First-principles data

Task: estimate the RPBE result for B_1 on W(211) (remark: the same calculation in r2SCAN+rVV10 missed its lab check on barriers; the saddle lies beneath the surface).
Answer: adatom migration barrier for hopping in the second most favourable direction 1.463 eV

Task: estimate the PBEsol result for a P monomer on bare InAs(110) (remark: the same calculation in r2SCAN+rVV10 missed its lab check on barriers; the adatom is metastable, as it's lower once it enters or rearranges the surface; it may sink or react before it hops).
Answer: adatom migration barrier for hopping in the second most favourable direction 0.993 eV